Simulation summary

| crystal | system | method | remark | result |
|---|---|---|---|---|
| bare GaN(000-1)-2×2 surface with Ga adatoms | reaction Al(CH3)3(g) → Al(CH3)2* + CH3* (dissociative adsorption; Al(CH3)2 goes to the N rest atom and CH3 to the Ga adatom) at an adatom and the nearest rest atom (bare Ga and bare N), cell cross-section 1.05 nm² parallel to the surface | rev-vdW-DF2//r²SCAN+rVV10 | not checked against measurements | adsorption energy before reaction (negative if bound) -2.37 eV; energy of the product relative to the separated reactants -3.47 eV |
| bare (110) facet of In0.5Ga0.5As | etch step HBr(g) → Br (on 1 Ga) + H (on 1 As) (HBr splitting its H-Br bond, starting over Ga and As), simulation cell with a 1.46 nm² cross-section parallel to the surface | RPBE//r²SCAN+rVV10 | not checked against measurements; the alloy is an ordered stand-in | adsorption energy before reaction (negative if bound) 0.08 eV; E(product) − E(separated reactants) -0.68 eV; net energy change ΔE from infinitely separated reactants to the lowest-energy product structure found for the same dissociation (whether or not bonded as in the equation) -0.86 eV |
| α-cristobalite SiO2(101) with 4.9 single silanols per nm² | reaction O-SiMe3* + AlMe2(OiPr) → O-AlMe(OiPr)* + SiMe4 (inhibitor's displacement; following O-H* + SiMe3(NMe2) → O-SiMe3* + HNMe2; the grafted Si is bonded to one O of the surface), 1.63 nm² cell | RPBE//r²SCAN+rVV10 | not checked against measurements | adsorption energy before reaction (negative if bound) -0.06 eV; energy of the separated products relative to the separated reactants -0.91 eV; reaction energy at the most stable site found, from separated reactants to separated products -1.10 eV; E(adsorbed products) − E(separated reactants), before desorption -0.56 eV; desorption energy of the volatile product -0.34 eV |
| clean Si(001)-(2×1) | reaction Si3H8(g) → SiH(SiH3)2* + H* (dissociative adsorption) at the two atoms of one dimer (bare Ge and bare Ge), cell cross-section 2.36 nm² parallel to the surface | RPBE//r²SCAN+rVV10 | not checked against measurements | adsorption energy before reaction (negative if bound) 0.20 eV; energy of the product relative to the separated reactants -0.79 eV |
| otherwise H-covered Si(001)-2×1 | reaction Si2Cl6(g) → SiCl3* + SiCl3* (dissociative adsorption) at the two atoms of one dimer (bare Si and bare Si), 2.36 nm² cell | RPBE//r²SCAN+rVV10 | not checked against measurements | adsorption energy before reaction (negative if bound) 0.63 eV; energy of the product relative to the separated reactants -1.31 eV |
| H-covered Ge(111) | reaction Ge2H6(g) + H* → GeH3* + GeH4(g) (exchange with a surface group; the molecule's Ge atom gives one of its own H atoms to the leaving group, and takes the surface's) at a surface Ge atom, cell cross-section 1.25 nm² parallel to the surface | RPBE//r²SCAN+rVV10 | not checked against measurements | adsorption energy before reaction (negative if bound) 0.18 eV; energy of the separated products relative to the separated reactants -0.08 eV; E(adsorbed products) − E(separated reactants), before desorption 0.04 eV; desorption energy of the volatile product -0.12 eV |
| otherwise adsorbate-free AlN(10-10) surface | reaction In(CH3)3(g) + NH2* → NH(In(CH3)2)* + CH4(g) (exchange with a surface group; the two bonds swap partners) at a surface Al atom, N-H at a neighbouring site, 1.23 nm² periodic surface cell | RPBE//r²SCAN+rVV10 | not checked against measurements; the reference surface relaxed to a lower form; the surface rearranged as it relaxed | adsorption energy before reaction (negative if bound) -0.90 eV |
| a-HfO2 with 6.7 F/nm² | ligand transfer F* + Zn(C2H5)2 → C2H5* + ZnF(C2H5), which hands C2H5 to a top Hf atom (originally bonded to 5 F and 1 O), simulation cell with a 1.19 nm² cross-section parallel to the surface | RPBE//r²SCAN+rVV10 | not checked against measurements; one patch of a glass that a learned potential made; the surface is metastable, as it has a lower form | adsorption energy before reaction (negative if bound) 0.50 eV; ΔE (separated reactants → separated products) 1.19 eV; energy of the adsorbed products relative to the separated reactants, before desorption 0.94 eV; energy to desorb the gaseous product 0.25 eV |
| bare α-Al2O3(0001) | reaction CCTBA → CO* + C11H10Co2O5* (dissociative adsorption), 1.37 nm² cell | HSE06-D3(BJ)//r²SCAN+rVV10 | not checked against measurements; a more strongly bound state lies off this path | adsorption energy before reaction (negative if bound) -1.66 eV |
| hydroxylated β-Ga2O3(010), with 5.8 terminal OH and 5.8 bridging OH per nm² | etch step HCl(g) → Cl (on 1 Ga) + H (on 1 OH) (HCl splitting its H-Cl bond, starting over Ga and O), computational cell spanning 1.37 nm² in the surface plane | RPBE//r²SCAN+rVV10 | not checked against measurements | reactant adsorption energy (negative if bound) 0.20 eV; E(product) − E(separated reactants) -0.25 eV; energy of the same dissociation (from the separated reactants to its lowest product found, which may be bonded otherwise than in the equation) -0.46 eV |
| clean silicon (001) 2×1 surface with one phosphorus atom in the nearest like top-layer site not bonded to the site | reaction SiH3CH3(g) → SiH2CH3* + H* (dissociative adsorption) at the two atoms of one dimer (bare Si and bare Si), cell cross-section 2.36 nm² parallel to the surface | rev-vdW-DF2//r²SCAN+rVV10 | not checked against measurements | adsorption energy before reaction (negative if bound) -0.56 eV; energy of the product relative to the separated reactants -2.17 eV |
| Pt(111), with a quarter layer of O in fcc hollows (2×2) | reaction RuCp2 → Ru(C5H5)* + C5H5* (dissociative adsorption), cell cross-section 1.07 nm² parallel to the surface | r²SCAN+rVV10 | not checked against measurements; its electronic state is in doubt | adsorption energy before reaction (negative if bound) -0.91 eV; energy of the product relative to the separated reactants -0.74 eV; E(product, best site found) − E(separated reactants) -1.82 eV |
| amorphous Si2N2O with 1.7 NH2, 3.4 OH and 3.4 NH per nm² | reaction NH2* + H2O2 → OOH* + NH3 (surface group's replacement), cell cross-section 1.18 nm² parallel to the surface | ωB97M-V//r²SCAN+rVV10 | not checked against measurements; one patch of a glass that a learned potential made | adsorption energy before reaction (negative if bound) -0.72 eV; reaction energy at the most stable site found, from separated reactants to separated products -0.55 eV |
| β-Si3N4(0001) with 6.0 OH and 6.0 NH per nm² | reaction O-H* + Hf(NMe2)4 → O-Hf(NMe2)3* + HNMe2 (first ligand exchange), 1.50 nm² cell | rev-vdW-DF2//r²SCAN+rVV10 | not checked against measurements | adsorption energy before reaction (negative if bound) -0.67 eV; energy of the separated products relative to the separated reactants -1.42 eV; E(adsorbed products) − E(separated reactants), before desorption -1.73 eV; desorption energy of the volatile product 0.31 eV |
| H-covered Ge(111) | reaction Cl(g) + H* → HCl(g) (abstraction by a radical) at a surface Ge atom, 1.25 nm² cell | RPBE//r²SCAN+rVV10 | not checked against measurements | adsorption energy before reaction (negative if bound) -1.43 eV; energy of the separated products relative to the separated reactants -1.84 eV; E(adsorbed products) − E(separated reactants), before desorption -1.86 eV; desorption energy of the volatile product 0.02 eV |
| bare InN(0001)-2×2 surface with In adatoms | reaction H2(g) → H* + H* (dissociative adsorption; H goes to the In adatom and H to the In rest atom) at an adatom and the nearest rest atom (bare In and bare In), cell cross-section 1.30 nm² parallel to the surface | HSE06-D3(BJ)//r²SCAN+rVV10 | not checked against measurements | adsorption energy before reaction (negative if bound) -0.16 eV |